Computed values

- Ti3Nb13 (Amm2, #38): PET-MAD-S 1.6 (machine-learned potential) Hill-averaged shear modulus G_H 14.58 GPa, Hill-averaged Young's modulus 42.00 GPa, VRH Poisson's ratio 0.440
- SrAu4CuGa2 (R-3m): PET-OMat-S (machine-learned potential) Hill-averaged shear modulus G_H 16.60 GPa, Hill-averaged Young's modulus 45.91 GPa, elastic tensor component C11 115.7 GPa, elastic tensor component C12 67.01 GPa, elastic tensor component C13 43.48 GPa, elastic tensor component C33 73.76 GPa
- stannite-type Cu2ZnSnS4: MACE-MPA-0 (machine-learned potential) Hill-averaged shear modulus G_H 25.53 GPa, Hill-averaged Young's modulus 67.91 GPa, elastic tensor component C11 85.85 GPa, elastic tensor component C12 59.40 GPa, elastic tensor component C13 56.34 GPa, elastic tensor component C33 82.84 GPa
- TaRuRh2 (Cmcm): MACE-MPA-0 (machine-learned potential) Hill-averaged shear modulus G_H 124.2 GPa, Hill-averaged Young's modulus 327.2 GPa, maximum zone-centre phonon frequency ω_max of the modelled cell 237.1 cm⁻¹, formation energy referenced to the P63/mmc phases of TaRh3 and TaRu3 -2.681 meV/atom, VRH Poisson's ratio 0.318, polycrystalline longitudinal sound velocity 5.828 km s⁻¹
- YInI6 (C2, #5): rVV10 Hill-averaged shear modulus G_H 7.15 GPa, Hill-averaged Young's modulus 18.37 GPa, VRH Poisson's ratio 0.285
- BaAl2Ti2O8 (P-3, #147): SevenNet-l3i5 (machine-learned potential) Hill-averaged shear modulus G_H 26.95 GPa, Hill-averaged Young's modulus 71.24 GPa, elastic tensor component C11 117.6 GPa, elastic tensor component C12 54.70 GPa, elastic tensor component C13 43.00 GPa, elastic tensor component C33 90.29 GPa
- VHfTaO6 (P4_2nm, #102): CHGNet 0.3.0 (machine-learned potential) Hill-averaged shear modulus G_H 60.13 GPa, Hill-averaged Young's modulus 163.6 GPa, elastic tensor component C11 226.5 GPa, elastic tensor component C12 172.1 GPa, elastic tensor component C13 158.8 GPa, elastic tensor component C33 350.0 GPa
- ScInN2 (Pmc2_1, #26): PET-OMAD-S (machine-learned potential) Hill-averaged shear modulus G_H 42.18 GPa, Hill-averaged Young's modulus 114.7 GPa, VRH Poisson's ratio 0.360, polycrystalline longitudinal sound velocity 6.043 km s⁻¹, transverse elastic wave velocity in the polycrystal 2.829 km s⁻¹, θ_D^el 386.3 K
- In3AlGa2P6 (Cm, #8): PBEsol Hill-averaged shear modulus G_H 39.55 GPa, Hill-averaged Young's modulus 100.9 GPa, maximum zone-centre phonon frequency ω_max of the modelled cell 407.3 cm⁻¹, formation energy referenced to the Cm phases of InGaP2 and InAlP2 0.224 meV/atom, VRH Poisson's ratio 0.276, empirically estimated Vickers hardness 5.972 GPa
- ZrScPd16 (C2/m): PET-MAD-S 1.6 (machine-learned potential) Hill-averaged shear modulus G_H 52.00 GPa, Hill-averaged Young's modulus 140.4 GPa, maximum zone-centre phonon frequency ω_max of the modelled cell 213.2 cm⁻¹, formation energy referenced to the I4/mmm phases of ScPd8 and ZrPd8 -0.853 meV/atom, VRH Poisson's ratio 0.350, polycrystalline longitudinal sound velocity 4.524 km s⁻¹
- Sn3P2Se6 (P-3, #147): PBEsol Hill-averaged shear modulus G_H 9.80 GPa, Hill-averaged Young's modulus 27.06 GPa, elastic tensor component C11 49.81 GPa, elastic tensor component C12 33.78 GPa, elastic tensor component C13 27.91 GPa, elastic tensor component C33 61.41 GPa
- Nb2Mo2AlC3 (P6_3/mmc, #194): SevenNet-l3i5 (machine-learned potential) Hill-averaged shear modulus G_H 93.34 GPa, Hill-averaged Young's modulus 241.5 GPa, elastic tensor component C11 323.7 GPa, elastic tensor component C12 123.8 GPa, elastic tensor component C13 154.1 GPa, elastic tensor component C33 248.9 GPa